First-principles data

compound, space group, system, theory, remark, result
reaction CpH* → (Cp)* + H* on Rh(111) precovered with 7.9 CO per nm², -, cell cross-section 1.01 nm^2, optB88-vdW//rev-vdW-DF2, the same calculation in rev-vdW-DF2 missed its lab check on clean surfaces' barriers, activation energy (Ea) relative to the adsorbed reactant state 0.35 eV; reverse activation energy relative to the separately adsorbed products 0.77 eV; ΔETS relative to the clean surface (gas-phase reference for both) 0.33 eV
wurtzite AlN with Lu on 33.3% of the cation sites, -, "(0001) film at +1% biaxial strain, one quasi-random Al32Lu16N48 cell, lowest unconstrained path found for polarization reversal in 48 formula units", r2SCAN+rVV10, -, volume per cation at the transition state 24.78 Å^3; c/a ratio at the transition state 1.530; theoretical bandgap (at the transition state) 3.2 eV
reaction Sc(acac)3* + H* → Sc(acac)2* + Hacac* on Al/Sc-terminated Al3Sc(111), -, "Hacac: acetylacetone (enol), acac: acetylacetonate", RPBE//rev-vdW-DF2, this method puts whole depositions too far uphill, "surface reaction energy ΔE, each adsorbate in its own cell 1.36 eV"
gaseous LaF2, -, name: lanthanum difluoride, B2GP-PLYP-D3(BJ)//ωB97X-D3(BJ), this method's mean absolute error is over its lab check's limit, adiabatic ionization energy 5.70 eV
CHCHC(CHC)CHC adsorbed on the Co(0001) surface, -, -, rev-vdW-DF2, -, Bader net charge Q_ads -1.55 e; Δφ on adsorption at 0.85 nm² per adsorbate -0.68 eV; harmonic ν_max of the adsorbate 3038 cm^-1
gas-phase dissociative ionization e⁻ + TeH(OEt) → TeH⁺ + OEt + 2 e⁻, -, -, ωB97M-V//ωB97X-D3(BJ), not checked against measurements; a structure keeps a stray imaginary mode, thermodynamic threshold (T = 0 K) 10.99 eV
gaseous Sn(OtBu)⁻, -, "triplet, anion of: (tert-butoxo)tin", B2GP-PLYP-D3(BJ)//ωB97X-D3(BJ), "the singlet is spin-contaminated, so the true gap is probably about twice this", "singlet–triplet splitting ΔEST (singlet minus triplet, no ZPE) 0.21 eV"
"ZnO (hexagonal, P63mc) with 2.78% Ti occupancy on the Zn site (1.2×10²¹ cm⁻³)", -, "non-SOC calculation, ordered array of neutral impurities, host at its undoped r2SCAN lattice constants", DFT-r2SCAN, not checked against measurements, Fermi level relative to the conduction band minimum 1.607 eV
aqueous-phase ligand substitution step [HfF2(OH)4]²⁻ + HF ⇄ [HfF3(OH)3]²⁻ + H2O, -, -, r2SCAN-D4/SMD//B3LYP-D4 with no outer waters, "not checked against measurements, and ωB97M-V/SMD's mean absolute error on binding constants is 8.1 log units", log_10 K (25 °C) 12.5
O at an interstitial site in amorphous In-Ga-Zn oxide (In:Ga:Zn = 2:3:1 at. ratio), -, "at a site where it rests at charge 0 as a peroxide ion, with O bonded to Ga at 1.91 Å, In at 2.13 Å, and O bonded to Zn at 2.05 Å, In at 2.25 Å, In at 2.62 Å, Fermi level at the conduction band minimum, against ½O2", DFT-HSE06, "a learned potential made the glass; not checked against measurements, and a related check on crystals missed; one site in one model", "defect formation energy, q = 0 1.10 eV; defect formation energy, q = -2 -1.01 eV"
antipolar orthorhombic (Pbca) Hf0.5Zr0.5O2 with Ca on 9.38% of the cation sites and compensating vacancies on 4.69% of the O sites, -, "stress-free, one quasi-random Zr15Hf14Ca3O61 cell", r2SCAN+rVV10, -, effective coordination of Ca atoms 6.4; average bond length of Ca 2.338 angstrom; effective coordination of Hf atoms 6.5; average bond length of Hf 2.120 angstrom; effective coordination of Zr atoms 6.5; average bond length of Zr 2.142 angstrom
bare CoSi2(111) slab whose topmost trilayer is Si–Co–Si, -, "surface Si atom (bonded to H, 3 Co and 3 Si; level with the adsorbate-free surface's top heavy atom) beside reacted AlHMe2 (split into CH3Al (on Co and Si), H (on Co and Si) and CH3 (on Si)), surface coverage 0.91 nm⁻²", r2SCAN on r2SCAN+rVV10 geometries, other products may be lower, "ground-state q_Bader(Si) 0.79 e; Si Bader charge (core-hole state, incl. hole charge) -0.23 e"
Ga vacancy with added H near the interface of amorphous HfO2 on amorphous InGa3Zn2O8, -, at a depth of 3.0 Å in amorphous InGa3Zn2O8 from interface 1, DFT-HSE06, one site in one model; includes a wider rearrangement of the stack; not checked against measurements, "H binding energy at fixed charge state q = 0 (free-atom reference, positive = bound) 3.70 eV; H binding energy at fixed charge state q = -1 (free-atom reference, positive = bound) 3.52 eV; energy released on binding a free H atom, with the Fermi level at the conduction-band minimum of amorphous InGa3Zn2O8 3.63 eV"
reaction Al(CH3CH(CH3)O)(N(CH3)2)* → Al(N(CH3)2)* + CH3CH(CH3)O* on Al-terminated γ-TiAl(110), -, -, optB88-vdW//rev-vdW-DF2, the same calculation in rev-vdW-DF2 missed its lab check, activation energy (Ea) relative to the adsorbed reactant state 0.84 eV
Cl2 adsorbate on a clean TiN(100) substrate, -, "coverage 0.86 per nm², reacted: split into 2 × Cl (on Ti), 1 Cl-Cl bond opened", r2SCAN+rVV10, -, shortest Cl-Ti bond length between adsorbate and surface 2.31 angstrom
4H-carborundum, "P63mc, No. 186", "N interstitial (N_i), 4H polytype, charge 0, spin 1/2, about Cs symmetry, nucleus: C with 4 Si at 1.84 to 1.89 Å, 3.83 Å from the atom with the most spin", DFT-HSE06, -, isotropic ¹³C hyperfine coupling constant 12.6 MHz; b(¹³C) (where A∥ = a + 2b) 1.71 MHz; integrated spin magnetization in the atom's Voronoi volume 0.015 electrons; net s-electron spin within the atom's projector augmented-wave sphere 0.002 electrons; net p-electron spin within the atom's projector augmented-wave sphere 0.008 electrons